Calculated properties

When ZrSiO4 (I41/amd) is measured, a = 6.607, c = 6.009 Å (zircon, natural, slightly radiation-damaged, R200 size fraction, X-ray powder diffraction) and the density is 4.56 g/cm³ (zircon, theoretical density). At the r2SCAN level, ZrSiO4 (space group I41/amd) shows a lattice parameter along the a axis of 6.623 Å, a unit cell dimension c of 5.996 Å, a mass per unit volume of 4.629 g/cm³, a mean nearest-neighbor separation of 1.710 Å and an average bond length from Zr to its 8 closest atoms of 2.206 Å. At the LDA level, Al1 O6 Sr2 Zr1 (space group Fm-3m, no. 225) shows a volume of 12.0 Å^3/atom. According to r2SCAN+rVV10, B4 Ca2 Ni2 Rh3 (space group Fmmm, no. 69) has a formation enthalpy of -0.52 eV/atom. According to PBEsol, SrCd2PtPb (space group I4mm) has a lowest q = 0 optical phonon frequency ν_opt (minus sign if imaginary) of 49.23 1/cm. At the TASK level, Al1 B1 N2 (space group Pc, no. 7) (+1% uniaxial strain along [001]) shows a computed minimum vertical band gap of 4.491 eV. At the PBEsol level, Ru1 Ta1 V1 W1 (space group P4mm, no. 99) shows a lowest q = 0 optical phonon frequency ν_opt (minus sign if imaginary) of 124.5 1/cm. According to r2SCAN, chalcopyrite CuGaSe2 (-0.5% biaxial strain in the (100) plane) has an E(ε) − E(0) of 0.296 meV per atom and an average in-plane normal stress (+ tensile, − compressive) of -0.442 GPa. According to MVS, Hf1 P2 Sc1 (space group I41/amd, no. 141) has a near-Fermi-level density of states (DOS, window half-width ≈ 0.2 eV) of 0.311 states/eV per atom.